First-principles data

[PBEsol] Ba2PdSe (No. 166) (remark: doubtful): low-frequency dielectric constant = 19
[PBEsol] Th2NAsO (P2/m) (remark: doubtful): low-frequency dielectric constant = 26
[PBEsol] Na2ScSbSe3S (No. 6): low-frequency dielectric constant = 25
[PBEsol] Sr5CaHfO8 (Immm): low-frequency dielectric constant = 15
[PBEsol] BeZnS2 (Pmn21): low-frequency dielectric constant = 8
[PBEsol] K3NbO2SeS (Cm): low-frequency dielectric constant = 7
[SOGGA] Sr2SbBr (No. 141) (remark: doubtful): low-frequency dielectric constant = 15
[r²SCAN] Lu2Si2O7 (P43212): low-frequency dielectric constant = 9
[PBEsol] CsCuCdSe2 (No. 67): low-frequency dielectric constant = 11
[PBEsol] CsLiTeCl6 (No. 149): low-frequency dielectric constant = 8
[PBEsol] CaAl2Te4 (No. 97): low-frequency dielectric constant = 16
[PBEsol] Sc3Cu3SeS5 (No. 157): low-frequency dielectric constant = 21
[PBEsol] BaSrAgSbO6 (No. 82) (remark: doubtful): low-frequency dielectric constant = 23
[PBEsol] CaZnCdTeO6 (No. 146): low-frequency dielectric constant = 17
[PBEsol] BeZnSi2As4 (No. 82) (remark: doubtful): low-frequency dielectric constant = 13
[PBEsol] BeZn3Se3S (R3m): low-frequency dielectric constant = 9